First-principles data

formula; symmetry; method; remark; ΔHf [eV atom⁻¹]; measured
Li3BiSe4; I-42m, no. 121; PET-OMat-S (machine-learned potential); -; -0.69; -
FeNiF6; R-3, no. 148; TPSS; doubtful: it includes the strain energy of another functional's geometry; -1.83; -
Hg3Be2S5; R3m, no. 160; rMS-RPBEl; doubtful: it includes the strain energy of another functional's geometry; -0.30; -
AgIn4; I4_1/a, no. 88; BEEF-vdW; doubtful: it includes the strain energy of another functional's geometry; 0.08; -
K2AuCuTe2; C2/m; LDA; -; -0.45; -
PdNi2Si6; I4/mmm, no. 139; LDA; doubtful: it includes the strain energy of another functional's geometry; -0.37; -
KO4Cl; P4_2/nmc, no. 137; LDA; doubtful: it includes the strain energy of another functional's geometry; -0.95; KO4Cl (Pnma): formation enthalpy = -432.75 kJ/mol (298 K)
K2SnF6 (potassium hexafluorostannate); Fm-3m, no. 225; SCAN; doubtful: it includes the strain energy of another functional's geometry; -2.94; -
W2Ti2STe7; P3m1, no. 156; vdW-DF3-opt2; doubtful: it includes the strain energy of another functional's geometry; -0.37; -
zinc blende tungsten carbide; -; BEEF-vdW; -; 0.51; WC (α, P-6m2): formation enthalpy = -9.67 kcal/mol, or -0.21 eV/atom (298.15 K)
Sc4TaNbCo6; I4/mmm, no. 139; PBEsol; -; -0.29; -
RuNi6Pd2; Immm, no. 71; PET-OMat-S (machine-learned potential); -; 0.07; -